Relaxed structures from a DFT study of these cases:
- Al on Si's site with added H near the interface of nitrided SiO2 on 4H-SiC(11-20)
- Al on Si's site near the interface of nitrided SiO2 on 4H-SiC(11-20)

They can include metastable forms and reference structures, such as a clean host or a free molecule. Learned potentials proposed many of the starting structures, and made any amorphous part.

A periodic cell (AlC68H5N12O60Si106), relaxed in r2SCAN:
252
Lattice="10.6618 0 0 0 10.0772 0 0.2082 1.0451 27.3764" pbc="T T T"
Si 2.635 0.176 0.599
C 2.724 2.137 0.56
Si 0.948 2.888 0.636
Si 8.014 0.406 0.73
Si 9.951 5.393 0.684
Si 6.196 7.823 0.709
C 6.301 9.696 0.699
Si 6.269 2.861 0.783
N 0.877 4.651 0.85
Si 4.588 5.293 0.777
Si 0.933 7.848 0.771
N 1.004 9.612 0.847
N 7.855 2.157 0.905
N 6.213 4.614 0.894
N 4.622 7.046 0.901
N 10.007 7.144 0.895
C 0.041 2.136 2.13
C 8.933 4.676 2.122
C 7.203 7.18 2.147
C 3.618 9.667 2.126
Si 0.075 0.247 2.17
Si 5.375 0.272 2.199
C 5.348 2.155 2.243
Si 3.583 2.753 2.203
Si 8.912 2.785 2.175
C 3.582 4.65 2.217
Si 1.819 5.281 2.203
Si 7.164 5.293 2.196
C 1.873 7.162 2.217
Si 3.645 7.761 2.207
Si 8.978 7.807 2.18
C 8.961 9.709 2.157
Si 2.718 0.228 3.712
Si 8.068 0.258 3.736
C 2.693 2.128 3.726
C 8.063 2.161 3.748
Si 0.918 2.762 3.722
C 0.934 4.654 3.746
Si 9.82 5.293 3.727
C 9.829 7.194 3.746
Si 6.297 7.809 3.73
C 0.937 9.696 3.738
C 6.285 9.701 3.726
Si 6.27 2.777 3.763
C 6.284 4.67 3.756
Si 4.493 5.284 3.762
C 4.516 7.185 3.763
Si 0.956 7.803 3.753
Si 0.059 0.25 5.283
Si 5.393 0.25 5.273
C 0.049 2.144 5.274
C 5.38 2.146 5.287
Si 3.599 2.762 5.276
Si 8.937 2.773 5.29
C 3.602 4.652 5.289
C 8.937 4.662 5.272
Si 1.825 5.284 5.284
Si 7.162 5.295 5.289
C 1.84 7.181 5.284
C 7.174 7.189 5.268
Si 3.619 7.807 5.289
Si 8.948 7.811 5.284
C 3.613 9.697 5.264
C 8.944 9.7 5.277
C 2.715 2.145 6.821
C 8.047 2.15 6.827
Si 0.939 2.769 6.817
Si 6.269 2.773 6.824
C 0.94 4.657 6.821
C 6.272 4.662 6.824
Si 4.496 5.289 6.826
Si 9.828 5.293 6.816
C 4.503 7.185 6.824
C 9.835 7.187 6.817
Si 0.949 7.808 6.82
Si 6.28 7.812 6.808
C 0.946 9.697 6.825
C 6.275 9.7 6.811
Si 2.722 10.328 6.817
Si 8.053 10.332 6.82
C 1.843 7.185 8.348
C 7.166 7.192 8.332
C 5.38 2.148 8.354
C 10.712 2.146 8.357
Si 3.605 2.771 8.365
Si 8.934 2.772 8.369
C 3.605 4.66 8.362
C 8.936 4.661 8.356
Si 1.83 5.291 8.356
Si 7.161 5.3 8.358
Si 3.618 7.811 8.364
Si 8.943 7.81 8.353
C 3.61 9.701 8.361
C 8.942 9.7 8.358
Si 5.39 10.331 8.354
Si 10.718 10.329 8.37
C 2.711 2.147 9.914
C 8.043 2.15 9.912
Si 0.932 2.766 9.9
Si 6.265 2.782 9.889
C 0.936 4.655 9.89
C 6.271 4.664 9.893
Si 4.5 5.295 9.896
Si 9.822 5.294 9.895
C 4.509 7.191 9.902
C 9.847 7.187 9.877
Si 0.951 7.808 9.88
Si 6.299 7.808 9.893
C 0.948 9.698 9.919
C 6.278 9.703 9.885
Si 2.723 10.329 9.911
Si 8.054 10.332 9.903
C 10.708 2.14 11.44
C 5.378 2.179 11.419
C 3.61 4.665 11.436
C 8.927 4.65 11.441
Si 1.828 5.285 11.415
Si 7.158 5.318 11.425
C 1.835 7.191 11.406
C 7.215 7.171 11.36
Si 3.62 7.81 11.44
Si 8.95 7.807 11.412
C 8.94 9.706 11.446
Si 5.409 10.351 11.424
Si 3.596 2.78 11.452
Si 8.923 2.764 11.463
C 3.612 9.714 11.463
Si 10.714 10.321 11.47
Si 9.835 5.299 12.948
C 8.032 2.16 13.047
Si 0.889 2.727 13.008
Si 6.254 2.801 12.978
C 0.925 4.634 12.962
C 6.267 4.694 13.023
Si 4.475 5.318 12.978
C 4.468 7.164 12.998
C 9.873 7.183 12.952
Si 0.963 7.805 12.953
Al 6.325 7.82 13.007
C 6.29 9.804 12.958
Si 2.712 10.349 13.011
Si 8.062 10.324 13.015
C 2.671 2.165 13.056
C 0.956 9.692 13.078
N 10.585 2.013 14.33
N 5.216 2.196 14.272
N 1.951 7.129 14.262
N 3.487 4.683 14.357
Si 1.841 5.38 14.386
N 7.365 7.122 14.399
Si 3.522 7.843 14.369
N 9.013 9.591 14.357
Si 5.368 10.508 14.362
Si 9.004 2.782 14.537
Si 3.642 2.906 14.48
Si 7.27 5.398 14.475
Si 8.943 7.816 14.461
C 3.668 9.684 14.526
C 9.019 4.675 14.551
Si 10.595 10.337 14.558
H 3.13 10.044 15.411
O 6.377 10.23 15.595
O 0.935 5.137 15.738
H 8.427 2.289 15.811
O 6.482 4.873 15.815
H 3.97 6.093 15.785
O 9.735 7.134 15.751
Si 9.996 5.516 15.911
O 4.106 7.081 15.893
O 3.15 2.546 16.019
O 0.458 9.906 16.08
O 4.198 4.684 17.141
Si 6.369 9.971 17.146
Si 5.817 4.962 17.249
Si 3.324 3.335 17.432
O 9.533 5.074 17.405
O 5.081 9.017 17.436
Si 4.651 7.491 17.482
O 7.723 9.273 17.61
Si 0.537 9.971 17.706
O 5.871 6.495 17.785
O 6.293 1.277 17.923
O 0.442 1.444 18.125
O 1.896 3.62 18.097
O 6.445 3.899 18.264
O 1.951 9.388 18.263
O 3.411 7.271 18.466
O 4.186 2.544 18.562
O 10.061 9.173 18.56
Si 5.789 2.513 18.788
Si 0.944 2.678 19.017
Si 9.867 5.029 18.981
Si 8.511 9.283 19.018
O 0.435 6.043 19.317
Si 2.743 8.476 19.341
O 10.304 3.537 19.43
O 7.89 8.031 19.829
O 8.614 5.5 19.905
O 8.247 10.601 19.935
O 3.995 9.245 20.02
O 1.802 2.184 20.287
O 6.272 2.33 20.299
O 1.801 7.889 20.514
Si 0.663 6.771 20.751
Si 8.438 6.862 20.788
Si 7.201 1.19 20.989
O 9.909 7.397 21.242
Si 4.566 9.738 21.457
O 6.148 10.114 21.458
Si 2.351 1.822 21.747
O 3.728 0.994 21.776
O 1.038 5.687 21.896
O 7.468 6.614 22.045
O 8.061 1.937 22.141
O 1.176 0.967 22.473
O 4.299 8.554 22.522
O 2.688 3.135 22.635
O 9.688 4.095 22.637
O 7.008 4.205 22.94
Si 8.332 3.263 23.047
Si 0.183 5.134 23.165
Si 6.841 5.78 23.303
O 5.305 6.293 23.558
Si 4.939 7.87 23.841
O 10.177 6.344 23.971
O 6.39 8.528 24.047
Si 1.028 10.835 24.072
Si 2.334 3.377 24.198
O 1.217 4.526 24.234
O 10.14 10.714 24.438
O 1.92 9.579 24.515
O 8.595 2.786 24.577
O 7.69 5.969 24.676
O 1.657 2.049 24.822
O 8.883 8.25 25.03
O 7.565 10.52 25
O 3.615 3.743 25.089
Si 9.099 6.652 25.117
O 4.008 8.218 25.13
Si 8.9 1.327 25.198
Si 7.431 8.932 25.19
Si 2.854 9.171 25.772
Si 4.049 3.998 26.624
O 9.541 6.125 26.579
O 6.906 8.404 26.616
O 3.394 10.492 26.61
O 9.17 1.31 26.782
O 5.601 3.48 26.828
H 0.415 3.623 26.776
O 4.115 5.627 26.841
O 1.884 8.371 26.791
H 5.971 11.091 27.185

A periodic cell (AlC68H5N12O60Si106), relaxed in HSE06:
252
Lattice="10.6618 0 0 0 10.0772 0 0.2082 1.0451 27.3764" pbc="T T T"
Si 2.638 0.169 0.617
C 2.728 2.13 0.581
Si 8.017 0.404 0.743
Si 0.955 2.882 0.656
Si 9.957 5.387 0.696
Si 6.204 7.815 0.729
C 6.307 9.689 0.717
Si 6.268 2.852 0.802
Si 4.596 5.283 0.798
Si 0.943 7.842 0.788
N 7.852 2.15 0.929
N 0.879 4.643 0.868
N 6.216 4.602 0.915
N 4.634 7.034 0.925
N 10.02 7.134 0.916
N 1.011 9.604 0.869
C 0.044 2.127 2.145
C 8.939 4.667 2.134
C 3.625 9.657 2.139
Si 0.081 0.238 2.185
Si 5.381 0.262 2.214
Si 3.586 2.743 2.216
Si 8.915 2.776 2.189
C 3.586 4.64 2.234
Si 1.823 5.272 2.216
Si 7.17 5.283 2.211
C 1.884 7.152 2.231
C 7.214 7.17 2.163
Si 3.655 7.75 2.221
Si 8.988 7.797 2.193
C 8.969 9.7 2.166
C 5.349 2.144 2.259
Si 2.725 0.217 3.719
Si 8.075 0.248 3.742
C 2.696 2.116 3.736
Si 0.922 2.751 3.731
Si 9.828 5.283 3.732
Si 6.307 7.797 3.739
C 0.945 9.686 3.749
C 6.293 9.69 3.736
C 8.068 2.15 3.759
Si 6.276 2.766 3.772
C 0.94 4.644 3.756
C 6.291 4.66 3.768
Si 4.501 5.274 3.771
C 4.527 7.174 3.775
C 9.839 7.183 3.757
Si 0.965 7.793 3.762
Si 0.066 0.239 5.288
Si 5.4 0.239 5.277
C 0.054 2.132 5.28
C 5.385 2.134 5.293
Si 3.605 2.75 5.28
Si 8.944 2.761 5.295
C 3.61 4.64 5.295
C 8.946 4.651 5.276
Si 1.834 5.273 5.289
Si 7.172 5.283 5.295
C 1.851 7.17 5.291
C 7.185 7.177 5.277
Si 3.628 7.796 5.296
Si 8.958 7.8 5.289
C 3.621 9.685 5.268
C 8.952 9.689 5.281
C 2.722 2.132 6.821
C 8.053 2.137 6.829
Si 0.947 2.757 6.817
Si 6.276 2.76 6.825
C 0.949 4.645 6.823
C 6.281 4.649 6.827
Si 4.505 5.277 6.826
Si 9.838 5.281 6.816
C 4.514 7.173 6.828
C 9.846 7.174 6.819
Si 0.96 7.796 6.822
Si 6.289 7.8 6.811
C 0.955 9.685 6.827
C 6.285 9.687 6.812
Si 2.73 10.316 6.815
Si 8.06 10.32 6.819
C 1.855 7.173 8.348
C 7.178 7.178 8.336
Si 8.954 7.797 8.349
Si 5.397 10.317 8.349
C 5.387 2.134 8.351
C 10.719 2.133 8.354
Si 3.613 2.758 8.361
Si 8.943 2.759 8.365
C 3.616 4.647 8.358
C 8.946 4.648 8.353
Si 1.842 5.279 8.354
Si 7.172 5.286 8.356
Si 3.629 7.798 8.364
C 3.619 9.688 8.354
C 8.952 9.687 8.355
Si 0.065 10.317 8.367
C 2.719 2.134 9.902
C 8.05 2.136 9.904
Si 0.943 2.753 9.891
Si 6.273 2.767 9.88
C 0.948 4.642 9.886
C 6.281 4.65 9.887
Si 4.509 5.283 9.89
Si 9.837 5.278 9.886
C 4.52 7.178 9.902
C 9.861 7.173 9.87
Si 0.965 7.796 9.875
Si 6.306 7.793 9.887
C 0.957 9.685 9.913
C 6.288 9.688 9.878
Si 2.733 10.316 9.9
Si 8.062 10.319 9.893
C 10.716 2.127 11.426
C 5.384 2.167 11.406
Si 8.935 2.746 11.447
Si 3.6 2.771 11.439
C 8.94 4.634 11.43
C 3.624 4.655 11.421
Si 1.842 5.272 11.411
Si 7.172 5.291 11.412
C 7.237 7.148 11.363
C 1.842 7.176 11.398
Si 3.628 7.794 11.446
Si 8.967 7.797 11.393
C 3.621 9.699 11.441
C 8.951 9.692 11.433
Si 5.41 10.343 11.408
Si 10.726 10.307 11.461
Si 9.856 5.274 12.931
C 9.88 7.161 12.935
Al 6.288 7.833 12.933
C 6.303 9.799 12.941
C 2.677 2.149 13.021
C 8.043 2.144 13.028
Si 0.906 2.723 12.985
Si 6.258 2.769 12.963
C 0.939 4.627 12.958
C 6.279 4.672 13.006
Si 4.471 5.304 12.98
C 4.468 7.151 13.003
Si 0.999 7.788 12.953
Si 2.716 10.341 12.979
Si 8.074 10.314 12.991
C 0.959 9.678 13.062
N 10.599 2.009 14.305
N 5.23 2.17 14.259
N 3.489 4.629 14.296
N 1.973 7.115 14.252
N 9.034 9.585 14.339
Si 5.348 10.481 14.346
Si 1.887 5.374 14.389
N 7.369 7.139 14.432
Si 3.561 7.829 14.446
Si 9.044 7.838 14.428
Si 9.021 2.759 14.512
Si 3.645 2.885 14.453
C 9.025 4.664 14.536
Si 7.268 5.293 14.462
C 3.648 9.7 14.458
Si 10.624 10.342 14.548
H 6.918 7.453 15.293
H 3.136 10.062 15.358
O 6.314 10.082 15.582
O 0.939 5.124 15.714
O 9.732 7.122 15.735
H 8.445 2.272 15.785
O 6.468 4.946 15.814
Si 10.017 5.5 15.905
O 4.179 7.35 15.883
O 3.145 2.535 15.984
O 0.452 9.922 16.076
O 4.142 4.694 17.114
Si 5.717 5.063 17.224
Si 6.348 10.032 17.166
Si 3.324 3.33 17.398
O 9.551 5.083 17.395
Si 4.595 7.615 17.416
O 5.088 9.138 17.63
O 7.711 9.328 17.605
O 5.818 6.593 17.725
Si 0.522 9.983 17.709
O 6.389 1.436 17.75
O 0.402 1.448 18.135
O 1.897 3.581 18.079
O 6.387 4.022 18.249
O 1.926 9.422 18.284
O 4.21 2.521 18.495
O 3.397 7.333 18.453
O 10.041 9.17 18.534
Si 5.814 2.583 18.704
Si 0.94 2.673 19.016
Si 9.871 5.034 18.978
Si 8.5 9.293 19.007
O 0.433 6.04 19.325
Si 2.725 8.498 19.349
O 10.306 3.544 19.42
O 7.89 8.032 19.805
O 8.612 5.506 19.886
O 8.243 10.6 19.936
O 3.931 9.289 20.07
O 6.294 2.339 20.207
O 1.792 2.191 20.296
O 1.779 7.894 20.514
Si 0.653 6.774 20.754
Si 8.428 6.865 20.768
Si 7.189 1.219 20.957
O 9.895 7.392 21.236
O 6.128 10.164 21.444
Si 4.549 9.78 21.474
O 3.728 1.039 21.817
Si 2.343 1.845 21.759
O 1.025 5.7 21.908
O 7.459 6.619 22.025
O 8.037 1.979 22.109
O 1.175 0.982 22.485
O 4.309 8.598 22.546
O 2.667 3.164 22.643
O 9.673 4.117 22.661
O 6.997 4.228 22.949
Si 8.314 3.281 23.043
Si 0.176 5.15 23.177
Si 6.839 5.806 23.296
O 5.306 6.32 23.556
Si 4.94 7.894 23.85
O 10.186 6.362 23.991
O 6.393 8.536 24.071
Si 1.023 10.851 24.081
Si 2.326 3.393 24.208
O 1.207 4.537 24.247
O 10.136 10.734 24.449
O 1.903 9.594 24.538
O 8.567 2.78 24.565
O 7.697 5.993 24.665
O 1.655 2.062 24.827
O 7.563 10.519 25.026
O 3.602 3.751 25.11
Si 9.101 6.662 25.128
O 4.002 8.235 25.135
O 8.886 8.259 25.059
Si 8.89 1.336 25.203
Si 7.433 8.933 25.212
Si 2.847 9.18 25.781
Si 4.048 3.995 26.641
O 9.541 6.131 26.592
O 6.91 8.405 26.637
O 3.39 10.494 26.627
O 9.161 1.331 26.787
O 5.598 3.475 26.849
H 0.425 3.619 26.795
O 1.89 8.375 26.806
O 4.121 5.619 26.866
H 5.976 11.08 27.204

A periodic cell (AlC68H5N12O60Si106, charge -1, net moment 1 μB), relaxed in HSE06:
252
Lattice="10.6618 0 0 0 10.0772 0 0.2082 1.0451 27.3764" pbc="T T T"
Si 2.634 0.171 0.618
C 2.723 2.132 0.579
Si 8.013 0.406 0.744
Si 0.949 2.884 0.657
Si 9.953 5.39 0.696
Si 6.2 7.817 0.728
C 6.302 9.691 0.716
Si 6.262 2.854 0.802
Si 4.591 5.285 0.799
Si 0.94 7.844 0.788
N 7.847 2.153 0.926
N 0.875 4.645 0.866
N 6.211 4.604 0.913
N 4.63 7.036 0.922
N 10.017 7.137 0.913
N 1.007 9.606 0.866
C 0.039 2.128 2.143
C 8.934 4.669 2.131
C 3.62 9.659 2.137
Si 0.077 0.239 2.186
Si 5.376 0.264 2.215
Si 3.581 2.745 2.217
Si 8.909 2.778 2.191
C 3.582 4.642 2.232
Si 1.818 5.273 2.217
Si 7.165 5.284 2.212
C 1.88 7.153 2.228
C 7.21 7.171 2.159
Si 3.651 7.751 2.222
Si 8.984 7.799 2.193
C 8.964 9.701 2.164
C 5.343 2.146 2.257
Si 2.72 0.218 3.721
Si 8.07 0.249 3.744
C 2.691 2.117 3.733
Si 0.916 2.752 3.733
Si 9.823 5.284 3.735
Si 6.302 7.798 3.739
C 0.939 9.687 3.746
C 6.288 9.691 3.734
C 8.062 2.151 3.757
Si 6.271 2.767 3.773
C 0.935 4.645 3.754
C 6.285 4.661 3.764
Si 4.496 5.275 3.773
C 4.522 7.175 3.772
C 9.835 7.185 3.753
Si 0.96 7.794 3.763
Si 0.061 0.24 5.291
Si 5.395 0.24 5.28
C 0.048 2.133 5.277
C 5.379 2.135 5.289
Si 3.599 2.751 5.282
Si 8.938 2.762 5.297
C 3.605 4.641 5.292
C 8.94 4.652 5.273
Si 1.828 5.274 5.292
Si 7.166 5.284 5.297
C 1.845 7.17 5.287
C 7.18 7.178 5.27
Si 3.623 7.796 5.298
Si 8.952 7.8 5.291
C 3.615 9.686 5.266
C 8.946 9.689 5.278
C 2.715 2.132 6.817
C 8.047 2.138 6.826
Si 0.94 2.757 6.821
Si 6.27 2.761 6.827
C 0.943 4.645 6.82
C 6.276 4.65 6.822
Si 4.499 5.277 6.83
Si 9.832 5.282 6.82
C 4.509 7.173 6.824
C 9.841 7.175 6.814
Si 0.955 7.796 6.824
Si 6.284 7.8 6.811
C 0.949 9.685 6.824
C 6.279 9.688 6.809
Si 2.724 10.316 6.82
Si 8.055 10.32 6.824
C 5.38 2.134 8.346
C 8.94 4.648 8.35
C 1.849 7.172 8.342
C 7.173 7.178 8.324
C 10.712 2.132 8.35
Si 3.606 2.758 8.364
Si 8.936 2.759 8.369
C 3.609 4.647 8.354
Si 1.835 5.278 8.358
Si 7.165 5.287 8.36
Si 3.624 7.796 8.368
Si 8.948 7.796 8.353
C 3.614 9.687 8.352
C 8.946 9.687 8.352
Si 5.391 10.318 8.355
Si 10.721 10.316 8.372
C 2.711 2.132 9.899
C 8.042 2.135 9.9
Si 0.935 2.752 9.895
Si 6.266 2.768 9.883
C 0.941 4.64 9.882
C 6.275 4.649 9.883
Si 4.505 5.282 9.894
Si 9.827 5.279 9.894
C 4.517 7.176 9.896
C 9.855 7.172 9.865
Si 0.959 7.793 9.878
Si 6.302 7.792 9.887
C 0.951 9.684 9.911
C 6.282 9.688 9.875
Si 2.728 10.313 9.907
Si 8.055 10.317 9.9
C 7.225 7.154 11.341
C 10.705 2.124 11.421
C 5.378 2.162 11.398
Si 3.595 2.767 11.441
C 8.93 4.635 11.428
C 3.618 4.651 11.416
Si 1.837 5.27 11.414
Si 7.16 5.301 11.422
C 1.846 7.174 11.388
Si 8.959 7.79 11.402
C 3.617 9.695 11.441
C 8.943 9.69 11.431
Si 5.409 10.336 11.418
Si 8.924 2.748 11.454
Si 3.632 7.789 11.453
Si 10.717 10.304 11.467
Si 9.846 5.282 12.937
C 9.896 7.165 12.923
Si 0.992 7.782 12.947
C 6.295 9.791 12.947
C 2.663 2.142 13.014
C 8.032 2.142 13.026
Si 0.893 2.717 12.986
Si 6.25 2.784 12.96
C 0.931 4.622 12.952
C 6.271 4.672 13.003
Si 4.473 5.302 12.982
C 4.467 7.147 13.001
Al 6.314 7.804 12.985
Si 2.713 10.334 12.987
Si 8.064 10.307 13.002
C 0.956 9.673 13.06
N 5.205 2.182 14.229
N 1.968 7.111 14.237
N 10.585 1.995 14.298
N 3.477 4.625 14.289
N 7.404 7.089 14.33
N 9.021 9.569 14.331
Si 5.346 10.497 14.345
Si 3.631 2.886 14.442
Si 1.878 5.374 14.384
Si 8.973 7.797 14.421
Si 9.011 2.764 14.513
C 9.024 4.655 14.534
Si 7.27 5.367 14.459
Si 3.56 7.814 14.452
C 3.654 9.691 14.467
Si 10.6 10.324 14.542
H 3.136 10.053 15.363
O 6.329 10.261 15.599
O 0.94 5.116 15.712
O 9.742 7.115 15.717
H 8.438 2.266 15.782
O 6.479 4.908 15.804
Si 10.012 5.5 15.887
O 4.094 7.301 15.906
H 6.608 7.843 15.894
O 3.13 2.514 15.973
O 0.437 9.921 16.079
O 4.155 4.653 17.095
Si 5.733 5.023 17.206
Si 6.374 9.999 17.154
Si 3.328 3.305 17.384
O 9.562 5.08 17.391
Si 4.631 7.581 17.394
O 5.109 9.11 17.612
O 7.765 9.348 17.6
Si 0.527 9.98 17.705
O 5.794 6.522 17.788
O 6.396 1.357 17.864
O 0.403 1.446 18.14
O 1.905 3.574 18.076
O 6.394 3.972 18.235
O 1.938 9.427 18.272
O 4.202 2.494 18.495
O 3.428 7.336 18.459
O 10.068 9.176 18.573
Si 5.806 2.554 18.722
Si 0.944 2.675 19.008
Si 9.879 5.038 18.965
Si 8.517 9.312 19.013
O 0.444 6.043 19.322
Si 2.746 8.501 19.327
O 10.317 3.552 19.426
O 7.898 8.052 19.814
O 8.625 5.514 19.884
O 8.255 10.61 19.96
O 3.933 9.313 20.065
O 6.277 2.36 20.245
O 1.792 2.194 20.297
O 1.795 7.902 20.502
Si 0.667 6.787 20.741
Si 8.441 6.876 20.758
Si 7.187 1.231 20.961
O 9.908 7.397 21.235
Si 4.551 9.79 21.467
O 6.13 10.172 21.458
O 3.726 1.042 21.836
Si 2.342 1.849 21.755
O 1.036 5.716 21.908
O 7.474 6.627 22.023
O 8.039 1.985 22.123
O 1.171 0.992 22.487
O 4.309 8.604 22.54
O 2.663 3.169 22.643
O 9.677 4.13 22.667
Si 8.318 3.29 23.043
O 7 4.237 22.954
Si 0.182 5.166 23.171
Si 6.848 5.818 23.288
O 5.313 6.331 23.551
Si 4.94 7.903 23.841
O 10.192 6.375 23.993
O 6.392 8.547 24.071
Si 1.02 10.861 24.08
Si 2.322 3.401 24.204
O 1.208 4.55 24.245
O 1.9 9.603 24.539
O 10.135 10.741 24.453
O 8.571 2.792 24.57
O 7.699 6.006 24.663
O 1.65 2.072 24.828
O 7.561 10.529 25.027
O 3.599 3.755 25.109
Si 9.104 6.672 25.126
O 4 8.241 25.129
O 8.887 8.27 25.061
Si 8.888 1.346 25.204
Si 7.431 8.942 25.212
Si 2.845 9.185 25.779
Si 4.043 3.997 26.641
O 9.54 6.138 26.589
O 6.906 8.411 26.634
O 3.388 10.498 26.626
O 9.158 1.336 26.788
O 5.593 3.478 26.848
H 0.422 3.623 26.794
O 1.888 8.379 26.803
O 4.116 5.622 26.865
H 5.972 11.083 27.203
